First-principles data

Q: What does GGA-PBEsol give for BaCuSn3 (I4mm, No. 107)?
A: The ρλ figure of merit for basal-plane transport is 16.38 10⁻¹⁶ Ω m², the ρ0λ along c is 74.10 10⁻¹⁶ Ω m², the polycrystalline Poisson's ratio ν (Hill average) is 0.300, the longitudinal sound velocity vl (polycrystalline) is 3.550 km s⁻¹, the transverse sound velocity vt of the polycrystalline aggregate is 1.898 km s⁻¹ and the Debye temperature ΘD from the average sound velocity is 213.1 K.

Q: What does r²SCAN give for tungsten monosulfide (I41md, No. 109) (at the lattice parameters of NbS)?
A: The ρλ figure of merit for basal-plane transport is 7.132 10⁻¹⁶ Ω m² and the ρ0λ along c is 14.63 10⁻¹⁶ Ω m².

Task: estimate the r²SCAN result for PdZnAgCu (P4mm, No. 99).
Answer: ρλ figure of merit for basal-plane transport 8.849 10⁻¹⁶ Ω m² and ρ0λ along c 10.05 10⁻¹⁶ Ω m²

Q: What does GGA-PBEsol give for ScHfIr2 (P4/mmm)?
A: The ρλ figure of merit for basal-plane transport is 19.98 10⁻¹⁶ Ω m² and the ρ0λ along c is 6.345 10⁻¹⁶ Ω m².

Q: What does optB88-vdW give for RuPt2 (P-3m1)?
A: The ρλ figure of merit for basal-plane transport is 4.573 10⁻¹⁶ Ω m² and the ρ0λ along c is 6.815 10⁻¹⁶ Ω m².

Task: estimate the GGA-PBEsol result for Mg2In (I4/mmm, No. 139).
Answer: ρλ figure of merit for basal-plane transport 8.178 10⁻¹⁶ Ω m², ρ0λ along c 9.227 10⁻¹⁶ Ω m², polycrystalline Poisson's ratio ν (Hill average) 0.337, longitudinal sound velocity vl (polycrystalline) 3.957 km s⁻¹, transverse sound velocity vt of the polycrystalline aggregate 1.963 km s⁻¹ and Debye temperature ΘD from the average sound velocity 232.0 K

Q: What does r²SCAN give for LaYAgMg (P4mm, No. 99)?
A: The ρλ figure of merit for basal-plane transport is 18.99 10⁻¹⁶ Ω m² and the ρ0λ along c is 28.93 10⁻¹⁶ Ω m².

Task: estimate the GGA-PBEsol result for Mo2Al (I4/mcm).
Answer: ρλ figure of merit for basal-plane transport 16.81 10⁻¹⁶ Ω m², ρ0λ along c 7.361 10⁻¹⁶ Ω m², polycrystalline Poisson's ratio ν (Hill average) 0.295, longitudinal sound velocity vl (polycrystalline) 6.483 km s⁻¹, transverse sound velocity vt of the polycrystalline aggregate 3.493 km s⁻¹ and Debye temperature ΘD from the average sound velocity 469.7 K

Q: What does MGGAC give for fcc iridium (-0.75% uniaxial deformation along [111])?
A: The ρλ figure of merit for basal-plane transport is 3.784 10⁻¹⁶ Ω m² and the ρ0λ along c is 3.835 10⁻¹⁶ Ω m².

Q: What does GGA-PBEsol give for WMoPt2 (I4/mmm) (on the lattice of WMoRh2)?
A: The ρλ figure of merit for basal-plane transport is 8.874 10⁻¹⁶ Ω m² and the ρ0λ along c is 7.744 10⁻¹⁶ Ω m².

Q: What does GGA-PBEsol give for MgZrRuAg (P4mm, No. 99) (at the lattice parameters of MgZrRuRh)?
A: The ρλ figure of merit for basal-plane transport is 13.45 10⁻¹⁶ Ω m² and the ρ0λ along c is 9.499 10⁻¹⁶ Ω m².

Task: estimate the r²SCAN result for HfTiNS (R3m, No. 160).
Answer: ρλ figure of merit for basal-plane transport 10.13 10⁻¹⁶ Ω m² and ρ0λ along c 8.535 10⁻¹⁶ Ω m²